First-principles data

Ca2RuSnO6 [P4/mmm] by SevenNet-l3i5 (machine-learned potential) → lowest optical phonon at the zone centre (negative if imaginary) -149.4 cm⁻¹
tetragonal SrTiO3 [I4/mcm], +2% uniaxial strain along [001] by PET-OMat-S (machine-learned potential) → lowest optical phonon at the zone centre (negative if imaginary) -218.4 cm⁻¹
TaS2, 2D sheet, -2% biaxial strain in its plane by PET-OMat-S (machine-learned potential) → lowest optical phonon at the zone centre (negative if imaginary) 229.8 cm⁻¹
NbAs [I41md] by PET-OMat-S (machine-learned potential) → lowest optical phonon at the zone centre (negative if imaginary) 144.4 cm⁻¹